Calculated properties

Ag1 Cs1 S4 Ti1 Zn1 (P2); HSEsol (remark: without LO-TO splitting); highest zone-center phonon frequency: 456 cm-1
NdTiNbO6 (P3); r2SCANh (remark: without LO-TO splitting); highest zone-center phonon frequency: 765 cm-1
Al2 O5 V1 (C2/c); DFT (r2SCAN) (remark: without LO-TO splitting); highest zone-center phonon frequency: 816 cm-1
orthorhombic LaYO3 (Pnma); DFT (r2SCAN) (remark: without LO-TO splitting); highest zone-center phonon frequency: 608 cm-1
Bi1 Co1 O5 P1 (P2_1/c); r2SCAN+U (remark: without LO-TO splitting); highest zone-center phonon frequency: 1106 cm-1
titanium dioxide (TiO2) (Pbcn); r2SCANh (remark: without LO-TO splitting); highest zone-center phonon frequency: 839 cm-1; vs measured: TiO2 (rutile, P42/mnm): highest zone-centre phonon = 826 cm⁻¹ (B2g, highest Raman-active mode)
Mg3 Mo1 O6 (R3); hybrid DFT (HSE06) (remark: without LO-TO splitting); highest zone-center phonon frequency: 820 cm-1
As4 Cu3 Mg2 Ta1 (P-42m); HSEsol (remark: without LO-TO splitting); highest zone-center phonon frequency: 288 cm-1